Calculated properties

1. α-cristobalite SiO2(101) with 4.9 single silanols per nm², surface O atom (bonded to Si, and to Si of the adsorbate; 0.3 Å below the adsorbate-free surface's top heavy atom) beside the adsorbed product of the step O-Si(nPr)(OMe)2* + H2O → O-Si(OH)(OMe)2* + C3H8 (earlier: Si(nPr)(OMe)3 binds at O-H and loses OMe as MeOH), coverage 0.61 per nm²: PBEsol ΔSCF on r²SCAN+rVV10 geometries (remark: its lab check passed, but had no case like this; the product may have lower forms) O 1s XPS peak position on a binding-energy scale zeroed at the adsorbate-free surface's vacuum level and calibrated with one measured line 537.98 eV, oxygen 1s core-electron binding energy shift (ΔCEBE) from the same level in the substrate 0.03 eV
2. fluorinated m-HfO2(-111) slab with 18.3 F atoms per nm² of surface, surface O atom (bonded to 3 Hf; 1.8 Å below the surface's top heavy atom; one of 3 alike): r²SCAN ΔSCF on r²SCAN+rVV10 geometries (remark: its lab check passed, but had no case like this; the surface is metastable, as it has a lower form) O 1s BE (vs. E_vac, one-point calibration to experiment) 538.40 eV, oxygen 1s core-electron binding energy shift (ΔCEBE) from the same level in the substrate 0.56 eV, initial-state contribution to the substrate-referenced oxygen 1s binding-energy shift 0.30 eV, final-state (screening) contribution to the O 1s binding energy shift from the substrate line 0.26 eV
3. OH-terminated β-Ga2O3(010) with 5.8 terminal and 5.8 bridging hydroxyls per nm², O atom (in ClMoO2; bonded to Mo) of the adsorbed product of the step O-H* + MoO2Cl2 → O-MoO2Cl* + HCl, θ = 0.73 nm⁻²: PBEsol ΔSCF on r²SCAN+rVV10 geometries (remark: its lab check passed, but had no case like this; the product may have lower forms) O 1s XPS peak position on a binding-energy scale zeroed at the adsorbate-free surface's vacuum level and calibrated with one measured line 536.13 eV, oxygen 1s core-electron binding energy shift (ΔCEBE) from the same level in the substrate 0.36 eV
4. O-precovered Ru(0001) (0.25 ML, hcp sites, 2×2), surface O atom (bonded to Ru, and to Si of the adsorbate; 0.8 Å above the adsorbate-free surface's top heavy atom) beside reacted SiH2(NMe2)2 (split into C4H12N2Si (on O and Ru) and 2 × H (on Ru)), θ = 0.99 nm⁻²: PBEsol ΔSCF on r²SCAN+rVV10 geometries (remark: its lab check passed, but had no case like this; other products may be lower) O 1s XPS peak position on a Fermi-referenced binding-energy scale calibrated with one measured line 529.51 eV
5. amorphous Al2O3 with 7.2 OH groups/nm², surface O atom (bonded to 2 H and Al; donating an H bond to Cl; 0.2 Å below the adsorbate-free surface's top heavy atom) beside reacted SiMe3Cl (split into C3H9Si (on O) and Cl (with no bond to the surface)), θ = 0.90 nm⁻²: r²SCAN ΔSCF on r²SCAN+rVV10 geometries (remark: its lab check passed, but had no case like this; one small patch, and a learned potential made the glass; the surface is metastable, as it has a lower form; other products may be lower) O 1s XPS peak position on a binding-energy scale zeroed at the adsorbate-free surface's vacuum level and calibrated with one measured line 539.39 eV, oxygen 1s core-electron binding energy shift (ΔCEBE) from the same level in the substrate 3.36 eV, initial-state contribution to the substrate-referenced oxygen 1s binding-energy shift 2.23 eV, final-state (screening) contribution to the O 1s binding energy shift from the substrate line 1.13 eV
6. hydroxylated monoclinic ZrO2(-111), with 4.5 bridging OH per nm², surface O atom (bonded to 3 Zr, and to Hf of the adsorbate; 0.9 Å below the adsorbate-free surface's top heavy atom) beside the adsorbed product of the step O-Hf(C5H5)(NMe2)2* + H2O → O-Hf(C5H5)(NMe2)(OH)* + HNMe2 (earlier: HfCp(NMe2)3 binds at O-H and loses NMe2 as HNMe2), coverage 0.75 per nm²: r²SCAN ΔSCF on r²SCAN+rVV10 geometries (remark: its lab check passed, but had no case like this; the product may have lower forms) O 1s XPS peak position on a binding-energy scale zeroed at the adsorbate-free surface's vacuum level and calibrated with one measured line 534.68 eV, oxygen 1s core-electron binding energy shift (ΔCEBE) from the same level in the substrate 0.02 eV, initial-state contribution to the substrate-referenced oxygen 1s binding-energy shift 0.00 eV, final-state (screening) contribution to the O 1s binding energy shift from the substrate line 0.02 eV
7. bare CoSi2(111), ending in a Si-Co-Si trilayer, O atom (in OH; bonded to H, and to Si and Co of the surface; donating an H bond to O) of reacted H2O2 (split into OH (on Si) and OH (on Co and Si)), coverage 0.91 per nm²: r²SCAN ΔSCF on r²SCAN+rVV10 geometries (remark: its lab check passed, but had no case like this; other products may be lower) O 1s XPS peak position on a Fermi-referenced binding-energy scale calibrated with one measured line 531.71 eV
8. Mo(110) surface with a 1/2 ML (2×1) oxygen overlayer in threefold sites, surface O atom (bonded to 3 Mo, and to Ta of the adsorbate; 0.4 Å above the adsorbate-free surface's top heavy atom; one of 2 alike) beside reacted Ta(NMe2)5 (split into C8H24N4Ta (on Mo and O) and C2H6N (on Mo)), θ = 0.89 nm⁻²: PBEsol ΔSCF on r²SCAN+rVV10 geometries (remark: its lab check passed, but had no case like this; other products may be lower) O 1s XPS peak position on a Fermi-referenced binding-energy scale calibrated with one measured line 530.95 eV